Calculations on the elementary step MoO₂Cl* + * → MoO₂* + Cl* on Mo(321) with harmonic transition-state theory on r2SCAN+rVV10//rev-vdW-DF2 (remark: the same calculation in rev-vdW-DF2 missed its lab check on barriers) yield a log10 of the forward rate constant in s⁻¹ (200 °C) of 11.4, a log10 of the forward rate constant in s⁻¹ (300 °C) of 11.6, a log10 of the forward rate constant in s⁻¹ (400 °C) of 11.7 and a log10 of the backward rate constant in s⁻¹ (300 °C, per site at unit coverages) of 2.5.

With harmonic transition-state theory on r2SCAN+rVV10//rev-vdW-DF2, we obtain for the reaction Ru(Me-amd)* + O* → Ru(CH3NC(CH3)NCH2)* + OH* on Ru(10-15) (Me-amd: N,N'-dimethylacetamidinate) (remark: the same calculation in rev-vdW-DF2 missed its lab check on barriers) a log10 of the forward rate constant in s⁻¹ (200 °C, per site at unit coverages) of -3.2, a log10 of the forward rate constant in s⁻¹ (300 °C, per site at unit coverages) of -0.4, a log10 of the forward rate constant in s⁻¹ (400 °C, per site at unit coverages) of 1.6 and a log10 of the backward rate constant in s⁻¹ (300 °C, per site at unit coverages) of 0.1.